Computed values

[HSE06] AlInNa2Te4 in I-4: theoretical band gap = 2.54 eV